First-principles data

alpha-quartz silica, C–Cu defect pair (C_Si–Cu_i), charge 0, spin 1/2, about C2 symmetry, nucleus: Cu with 2 O at 1.78 Å and 1 C at 1.91 Å, part of the defect and with the most spin by DD-PBE0 on HSE06 geometries (remark: transition-metal guests' couplings missed their lab check; much of the isotropic part may be the PAW potential's error; the orbital term is left out, and may be large) -> A_iso(⁶³Cu) -238 MHz
rutile titanium dioxide, substitutional Cu impurity at the Ti site (Cu_Ti), charge 0, spin 3/2, about C1 symmetry, nucleus: Cu with 6 O at 1.96 to 1.99 Å, part of the defect and with the most spin by DD-PBE0 on HSE06 geometries (remark: transition-metal guests' couplings missed their lab check; a lower, rearranged state exists; much of the isotropic part may be the PAW potential's error; the orbital term is left out, and may be large) -> A_iso(⁶³Cu) -173 MHz